Calculated properties

## α-cristobalite SiO2(101) with single silanols (one OH per surface Si) at 4.9 per nm², reaction O-Ni(EtCp)* + H2O → O-Ni(OH)* + EtCpH (co-reactant's ligand exchange; following O-H* + Ni(EtCp)2 → O-Ni(EtCp)* + EtCpH; the grafted Ni is bonded to one O and one OH of the surface), 1.63 nm² supercell
transition-state theory on RPBE//r²SCAN+rVV10 results
remark: r2SCAN+rVV10 missed its lab check on barriers; a lower path may exist
log10 k_ads→TS (k in s⁻¹) at 300 °C: 3.2
log10 k_ads→TS (k in s⁻¹) at 400 °C: 4.6